DFT results

PBEsol gives TlInF6 (R-3, #148) (on the lattice of BiInF6) an elastic constant C33 of 47.57 GPa, an elastic constant C44 of 28.05 GPa, a polycrystalline transverse sound velocity of 1.838 km/s and a ΘD (elastic) of 227.4 K.
HSE06 predicts that Ti2FeIr2PdZn2 (P-4m2, #115) has an elastic constant C33 of 291.2 GPa, an elastic constant C44 of 127.1 GPa, a VRH Poisson's ratio of 0.294, an aggregate compressional wave velocity VP of 5.465 km/s, a polycrystalline transverse sound velocity of 2.954 km/s and a ΘD (elastic) of 410.2 K.
r²SCAN predicts that ScRuC2 (P4/nmm, #129) has an elastic constant C33 of 370.8 GPa, an elastic constant C44 of 44.87 GPa, a VRH Poisson's ratio of 0.372, an aggregate compressional wave velocity VP of 6.865 km/s, a polycrystalline transverse sound velocity of 3.097 km/s and a ΘD (elastic) of 458.4 K.
PBEsol gives Ti6Ge2Si (P-62m) an elastic constant C33 of 191.8 GPa, an elastic constant C44 of 96.69 GPa, a VRH Poisson's ratio of 0.261, an aggregate compressional wave velocity VP of 6.848 km/s, a polycrystalline transverse sound velocity of 3.896 km/s and a ΘD (elastic) of 515.0 K.
optB88-vdW predicts that 4H-silicon has an elastic constant C33 of 202.3 GPa, an elastic constant C44 of 55.92 GPa, a VRH Poisson's ratio of 0.199, a hardness (Vickers, empirical estimate) of 9.963 GPa, an aggregate compressional wave velocity VP of 8.755 km/s and a polycrystalline transverse sound velocity of 5.367 km/s. When Si (Fd-3m) is measured, the microindentation hardness is 11.27 GPa, the longitudinal speed of sound is 8.43 km/s (approximate, anisotropic) and the transverse speed of sound is 5.41 km/s. When Si (diamond cubic, Fd-3m) is measured, the Poisson's ratio is 0.28 (300 K, (100) orientation).
r²SCAN predicts that V4MoGe3 (I4/mcm, #140) has an elastic constant C33 of 343.1 GPa, an elastic constant C44 of 93.71 GPa, a VRH Poisson's ratio of 0.258, an aggregate compressional wave velocity VP of 6.722 km/s, a polycrystalline transverse sound velocity of 3.840 km/s and a ΘD (elastic) of 527.0 K.
r²SCAN gives Co2WSi3 (P-4m2) an elastic constant C33 of 371.9 GPa, an elastic constant C44 of 106.5 GPa, a VRH Poisson's ratio of 0.276, an aggregate compressional wave velocity VP of 6.811 km/s, a polycrystalline transverse sound velocity of 3.790 km/s and a ΘD (elastic) of 529.0 K.
PBEsol predicts that Hf5Ru3 (P4/mmm) has an elastic constant C33 of 260.6 GPa, an elastic constant C44 of 85.10 GPa, a VRH Poisson's ratio of 0.286, an aggregate compressional wave velocity VP of 4.543 km/s, a polycrystalline transverse sound velocity of 2.485 km/s and a ΘD (elastic) of 317.3 K.
r2SCAN+D3(BJ) predicts that C4Cl3CoO4Pb (R3, #146) has an elastic constant C33 of 21.64 GPa, an elastic constant C44 of 3.97 GPa and a VRH Poisson's ratio of 0.294.
r²SCAN gives Ca2Sr2SiGe (P-4m2, #115) an elastic constant C33 of 77.97 GPa, an elastic constant C44 of 16.12 GPa, a VRH Poisson's ratio of 0.240, an aggregate compressional wave velocity VP of 4.662 km/s, a polycrystalline transverse sound velocity of 2.727 km/s and a ΘD (elastic) of 277.9 K.
HSE06 gives ScPt6Cd (P4/mmm) an elastic constant C33 of 279.7 GPa, an elastic constant C44 of 93.13 GPa, a VRH Poisson's ratio of 0.343, an aggregate compressional wave velocity VP of 4.227 km/s, a polycrystalline transverse sound velocity of 2.066 km/s and a ΘD (elastic) of 275.3 K.
PBEsol predicts that CsNa2NbO4 (I-42m, #121) has an elastic constant C33 of 50.22 GPa, an elastic constant C44 of 15.35 GPa, a VRH Poisson's ratio of 0.302, an aggregate compressional wave velocity VP of 4.078 km/s, a polycrystalline transverse sound velocity of 2.172 km/s and a ΘD (elastic) of 277.2 K.